DFT results

crystal	system	functional	result
gaseous AsHBr2⁺	doublet, cation of: dibromoarsine	ωB97X-D3(BJ)	d(As–H) 1.511 Å; As–Br interatomic distance (central atom to ligand) 2.218 Å; angle subtended at As by two Br atoms 112 degrees; θ_Br-As-H 107 degrees
gaseous AsH(CF3)⁺	singlet, rearranged, cation of: hydrido(trifluoromethyl)arsenic	ωB97X-D3(BJ)	d(As–H) 1.530 Å; d(As–C) 2.035 Å
gaseous AsH3	name: arsine	ωB97X-D3(BJ)	As–H interatomic distance (central atom to ligand) 1.516 Å; angle subtended at As by two H atoms 93 degrees
gaseous AsH2(CF3)	name: (trifluoromethyl)arsine	ωB97X-D3(BJ)	As–H interatomic distance (central atom to ligand) 1.514 Å; d(As–C) 1.999 Å; θ_C-As-H 92 degrees; angle subtended at As by two H atoms 93 degrees
gaseous AsH2(OMe)	name: methoxyarsine	ωB97X-D3(BJ)	As–H interatomic distance (central atom to ligand) 1.531 Å; d(As–O) 1.782 Å; angle subtended at As by two H atoms 91 degrees; θ_H-As-O 98 degrees
gaseous AsH2(iBu)	-	PBE0-D3(BJ)	coordination bond length As-H, central atom to ligand 1.520 Å; coordination bond length As-C, central atom to ligand 1.980 Å; intrinsic atomic orbital charge on the central As 0.18 e; QTAIM atomic charge q(As) at the central atom 0.80 e
gaseous AsH2(iPr)	-	PBE0-D3(BJ)	coordination bond length As-H, central atom to ligand 1.522 Å; coordination bond length As-C, central atom to ligand 1.986 Å; intrinsic atomic orbital charge on the central As 0.18 e; QTAIM atomic charge q(As) at the central atom 0.79 e
gaseous AsH2Cl⁺	doublet, cation of: chloroarsine	ωB97X-D3(BJ)	As–H interatomic distance (central atom to ligand) 1.503 Å; d(As–Cl) 2.056 Å; θ_Cl-As-H 108 degrees; angle subtended at As by two H atoms 112 degrees